Calculated properties

compound; system; theory; remark; Li–Ge stretching force constant for the nearest Ge atom [eV/Å²]; radial force constant kr between Li and each of the 2nd to 4th closest neighbouring Ge atoms [eV/Å²]
Ge (germanium); point defect Li_Ge, q = -1, 2 unpaired spins; HSE06 hybrid DFT; "rough, as its electronic state depends on the k-points; rough, as an atom is too loosely held to be harmonic"; 4.1; 3.2